Compound, System, Theory, Remark, Result
"TiCl₄(ads) → TiCl₃(ads) + Cl(ads) on Al-terminated Al₃Ti(110), C₂H₅-precovered at 5.7 nm⁻²", 1.4 nm² cell, optB88-vdW//rev-vdW-DF2, "the same calculation in rev-vdW-DF2 missed its lab check on clean surfaces' barriers; the program warned about an electronic state; the layer rearranges into a higher form than its reference, and a lower one may exist; only an estimate, as no saddle converged", activation barrier from the adsorbed reactant 1.32 eV; energy of the transition state relative to the gas-phase reactant 0.79 eV
amorphous In-Ga-O with In:Ga = 1:2, "In atom (bonded to 6 O; 3.43 Å from the defect) at interstitial H (charge -1; as a hydroxyl; nearest metals Ga at 2.5 Å, In at 2.7 Å, Ga at 2.8 Å, Ga at 3.0 Å and In at 3.1 Å)", LAK on r2SCAN geometries, "such values missed their lab check, which had only other elements; a learned potential made the glass; metals trap two of the electrons, and in HSE06 such forms are almost never as stable as charge +1", quadrupole coupling C_Q of ¹¹⁵In 288 MHz
amorphous InGaZnO4, "In atom (bonded to 6 O; 2.93 Å from the defect) at an O vacancy with one H 2.3 Å away (charge -1; as H on metal; the missing O was bonded to 1 In and 2 Ga; the metals nearest to the vacant site are Ga at 1.5 Å, Zn at 1.6 Å, Zn at 2.3 Å, Ga at 2.5 Å and Ga at 3.0 Å)", r²SCAN, "such values missed their lab check, which had only other elements; a learned potential made the glass; metals trap two of the electrons, and in HSE06 such forms are almost never as stable as charge +1; the sign means little, as η is near 1", quadrupole coupling C_Q of ¹¹⁵In 150 MHz; field-gradient asymmetry η 0.92
polar orthorhombic (Pca21) ZrO2 with V on 3.12% of the cation sites and N on 1.56% of the anion sites, "stress-free, one quasi-random Zr31VO63N cell", r2SCAN+rVV10, -, mean static permittivity (at fixed strain) 25.9; static permittivity along the long axis a (at fixed strain) 21.8; static permittivity along b (at fixed strain) 27.7; static permittivity along the polar axis c (at fixed strain) 28.3